Simulation summary

amorphous indium-zinc oxide (1:1 In:Zn), interstitial H (charge 0; as H on metal; nearest metals Zn at 1.7 Å, In at 2.1 Å, Zn at 2.4 Å, Zn at 2.9 Å and In at 3.0 Å) by HSE06 (remark: not checked against measurements; a learned potential made the glass; the structure isn't a minimum in HSE06) → energy gained per defect on disproportionation into the two neighbouring charge states, positive if this form is never stable, hydride only at -1 2.13 eV
amorphous Ga-Zn oxide (Ga:Zn = 1:2), O vacancy with one H 2.9 Å away (charge 0; as H on metal; the missing O was bonded to 1 Ga and 3 Zn; the metals nearest to the vacant site are Zn at 1.7 Å, Zn at 1.9 Å, Ga at 3.4 Å, Zn at 3.4 Å and Ga at 3.6 Å) by HSE06 (remark: not checked against measurements; a learned potential made the glass) → energy with respect to the mean of the two adjacent charge states (positive means this state is never stable) 1.34 eV
amorphous In-Ga-Zn oxide (In:Ga:Zn = 2:1:1), interstitial H (charge 0; as H on metal; nearest metals Zn at 1.7 Å, In at 2.5 Å, Ga at 2.6 Å, In at 2.7 Å and In at 2.7 Å) by HSE06 (remark: not checked against measurements; a learned potential made the glass) → energy gained per defect on disproportionation into the two neighbouring charge states, positive if this form is never stable, hydride only at -1 2.38 eV